DFT results

Calculations on an ordered monolayer of the amine C8H19N (R-NH2 → RNH2*, R = octyl) on bare GaN(10-10) (2.43 molecules per nm², 2 per cell) with r²SCAN+rVV10 on rev-vdW-DF2 geometries (remark: not checked against measurements; protons moved, so the layer isn't quite the equation's product) yield a grafting energy per molecule from the vapour onto the ungrafted surface (favourable when negative) of -2.63 eV. Calculations on an ordered monolayer of the alcohol C18H38O (R-OH → RO* + ½ H2, R = octadecyl) on bare Ta(110) (3.72 molecules per nm², 2 per cell) with r²SCAN+rVV10 on rev-vdW-DF2 geometries (remark: not checked against measurements) yield a grafting energy per molecule from the vapour onto the ungrafted surface (favourable when negative) of -3.89 eV and a surface work function prior to functionalisation of 5.01 eV. Calculations on an ordered monolayer of the sulfonic acid C4H10O3S (R-SO3H → RSO3* + ½ H2, R = butyl) on clean Ir(111) single-crystal surface (molecular coverage 4.49 nm⁻², 2 per periodic cell) with optB88-vdW on rev-vdW-DF2 geometries (remark: not checked against measurements; a thicker slab probably binds a little more strongly) yield a grafting energy per molecule from the vapour onto the ungrafted surface (favourable when negative) of -1.41 eV. Calculations on an ordered monolayer of the amine C10H6F17N (R-NH2 → RNH2*, R = 1H,1H,2H,2H-perfluorodecyl) on clean Pd(111) single-crystal surface (molecular coverage 2.54 nm⁻², 1 per periodic cell) with BEEF-vdW on rev-vdW-DF2 geometries (remark: not checked against measurements; r2SCAN+rVV10's magnetism here may be an artefact) yield a grafting energy per molecule from the vapour onto the ungrafted surface (favourable when negative) of -1.42 eV and a surface work function prior to functionalisation of 5.47 eV. Calculations on an ordered monolayer of the carboxylic acid C13H23F3O2 (R-COOH → RCOO* + ½ H2, R = 12,12,12-trifluorododecyl) on clean Cu(100) single-crystal surface (molecular coverage 3.16 nm⁻², 1 per periodic cell) with BEEF-vdW on rev-vdW-DF2 geometries (remark: not checked against measurements) yield a grafting energy per molecule from the vapour onto the ungrafted surface (favourable when negative) of -1.49 eV and a surface work function prior to functionalisation of 4.73 eV. Calculations on an ordered monolayer of the sulfonic acid C12H26O3S (R-SO3H → RSO3* + H*, R = dodecyl, H* on a surface anion) on bare RuO₂(110) surface (molecular coverage 5.1 nm⁻², 2 per periodic cell) with BEEF-vdW on rev-vdW-DF2 geometries (remark: not checked against measurements; r2SCAN+rVV10's magnetism here may be an artefact; not every molecule is bonded to the surface; protons moved, so the layer isn't quite the equation's product; without spin, though the layer may be magnetic) yield a grafting energy per molecule from the vapour onto the ungrafted surface (favourable when negative) of -2.27 eV. Calculations on an ordered monolayer of the sulfonic acid C4H10O3S (R-SO3H → RSO3* + ½ H2, R = butyl) on clean Al(111) single-crystal surface (molecular coverage 4.84 nm⁻², 1 per periodic cell) with optB88-vdW on rev-vdW-DF2 geometries (remark: not checked against measurements; a thicker slab binds a little more weakly) yield a grafting energy per molecule from the vapour onto the ungrafted surface (favourable when negative) of -2.56 eV. Calculations on an ordered monolayer of the phosphonic acid C6H6F9O3P (R-PO(OH)2 → RPO3H* + ½ H2, R = 1H,1H,2H,2H-perfluorohexyl) on clean Co(0001) single-crystal surface (molecular coverage 2.72 nm⁻², 1 per periodic cell) with r²SCAN+rVV10 on rev-vdW-DF2 geometries (remark: not checked against measurements) yield a grafting energy per molecule from the vapour onto the ungrafted surface (favourable when negative) of -2.10 eV and a surface work function prior to functionalisation of 5.10 eV.